Simulation summary

r2SCAN meta-GGA run on tetragonal CrRhPdPt (space group P4mm) finished: minimum Cr–Rh interatomic distance = 2.61 Å, minimum Cr–Pt interatomic distance = 2.67 Å, shortest Pd–Pd distance = 2.71 Å
r2SCAN meta-GGA run on Ag2SiS3 (space group C2/c) finished: minimum Si–S interatomic distance = 2.15 Å, minimum Ag–S interatomic distance = 2.43 Å
r2SCAN meta-GGA run on SrRhIr2Ga4 (space group R-3m) finished: minimum Rh–Ga interatomic distance = 2.53 Å, minimum Ir–Ga interatomic distance = 2.55 Å, minimum Sr–Ga interatomic distance = 3.19 Å
r2SCAN+rVV10 run on rhombohedral Sr2Ni2Ge (space group R-3m) finished: minimum Ni–Ge interatomic distance = 2.40 Å, minimum Sr–Ni interatomic distance = 2.90 Å
r2SCAN+U run on rhombohedral PbNi2ScO6 (space group R3) finished: minimum Ni–O interatomic distance = 2.00 Å, minimum Sc–O interatomic distance = 2.07 Å, minimum Pb–O interatomic distance = 2.13 Å
r2SCAN meta-GGA run on SrB2O2(OH)4 (space group C2/c) finished: minimum H–O interatomic distance = 0.97 Å, minimum B–O interatomic distance = 1.45 Å, minimum Sr–O interatomic distance = 2.48 Å
r2SCAN+U run on rhombohedral BaNiCo3O8 (space group R-3m) finished: minimum Co–O interatomic distance = 1.86 Å, minimum Ni–O interatomic distance = 1.99 Å, minimum Ba–O interatomic distance = 2.68 Å
r2SCAN meta-GGA run on CaAg2(SeO3)2 (space group C2/m) finished: minimum Se–O interatomic distance = 1.67 Å, minimum Ca–O interatomic distance = 2.37 Å, minimum Ag–O interatomic distance = 2.48 Å
r2SCAN+rVV10 run on triclinic Re2Te3Se (space group P-1) finished: minimum Re–Se interatomic distance = 2.47 Å, minimum Re–Te interatomic distance = 2.59 Å
r2SCAN meta-GGA run on orthorhombic V2RhPt5 (space group Pbam) finished: minimum V–Pt interatomic distance = 2.70 Å, minimum V–Rh interatomic distance = 2.70 Å, shortest Pt–Pt distance = 2.73 Å
r2SCAN meta-GGA run on tetragonal Hf6CoCu (space group I4/mmm) finished: minimum Hf–Co interatomic distance = 2.79 Å, minimum Hf–Cu interatomic distance = 2.79 Å, shortest Hf–Hf distance = 3.12 Å
r2SCAN meta-GGA run on tetragonal Sr2ScRh4As3 (space group P-4m2) finished: minimum Rh–As interatomic distance = 2.47 Å, minimum Sc–Rh interatomic distance = 2.62 Å, minimum Sr–As interatomic distance = 3.19 Å
r2SCAN+rVV10 run on monoclinic C16H8Br2O4 (space group C2/c) finished: minimum C–H interatomic distance = 1.08 Å, shortest C–C distance = 1.36 Å, minimum C–O interatomic distance = 1.36 Å, minimum C–Br interatomic distance = 1.87 Å
r2SCAN meta-GGA run on tetragonal Y2Pt3InSi4 (space group P-4m2) finished: minimum Pt–Si interatomic distance = 2.35 Å, minimum In–Si interatomic distance = 2.62 Å, minimum Y–Si interatomic distance = 3.14 Å
r2SCAN+rVV10 run on Rb4PtP2 (space group R-3m) finished: minimum Pt–P interatomic distance = 2.24 Å, minimum Rb–P interatomic distance = 3.43 Å, minimum Rb–Pt interatomic distance = 3.49 Å
r2SCAN+rVV10 run on Ba2In2Sb2P (space group P-1) finished: minimum In–P interatomic distance = 2.58 Å, minimum In–Sb interatomic distance = 2.98 Å, minimum Ba–P interatomic distance = 3.13 Å
r2SCAN meta-GGA run on monoclinic SrCu2 (space group C2/m) finished: shortest Cu–Cu distance = 2.45 Å, minimum Sr–Cu interatomic distance = 3.03 Å
r2SCAN meta-GGA run on Sc3VNi12 (space group P4/mmm) finished: shortest Ni–Ni distance = 2.45 Å, minimum V–Ni interatomic distance = 2.45 Å, minimum Sc–Ni interatomic distance = 2.57 Å
r2SCAN+rVV10 run on rhombohedral K3Na5Cl8 (space group R-3m) finished: minimum Na–Cl interatomic distance = 2.80 Å, minimum K–Cl interatomic distance = 3.03 Å
r2SCAN meta-GGA run on rhombohedral ScAsO3 (space group R3m) finished: minimum As–O interatomic distance = 1.81 Å, minimum Sc–O interatomic distance = 2.02 Å
r2SCAN meta-GGA run on Mg2NbRh5B2 (space group P4/mbm) finished: minimum Rh–B interatomic distance = 2.17 Å, minimum Nb–Rh interatomic distance = 2.64 Å, minimum Mg–B interatomic distance = 2.71 Å
r2SCAN meta-GGA run on tetragonal Co2NiGe (space group P4/mmm) finished: shortest Co–Co distance = 2.46 Å, minimum Ni–Ge interatomic distance = 2.46 Å
r2SCAN meta-GGA run on monoclinic Ca2HfZrP4 (space group P2/m) finished: minimum Hf–P interatomic distance = 2.65 Å, minimum Zr–P interatomic distance = 2.67 Å, minimum Ca–P interatomic distance = 2.87 Å
r2SCAN meta-GGA run on monoclinic AgInMo2O8 (space group C2) finished: minimum Mo–O interatomic distance = 1.74 Å, minimum In–O interatomic distance = 2.06 Å, minimum Ag–O interatomic distance = 2.17 Å